First-principles data

Formula; Space group; System; Functional; Computed E_gap [eV]
V₂Nb₂Zr₃HfN₈; P1, #1; -; r2SCAN+rVV10; 0.00
Sr2MgS3; P-3m1; (10-10) surface, 10.5 Å film; r²SCAN; 1.89
Mo₅W₄; I4/mmm, #139; (110) facet, 20.0 Å slab; PBEsol; 0.00
Zr4N5; -; (100) film, about 11 Å thick; r²SCAN; 0.00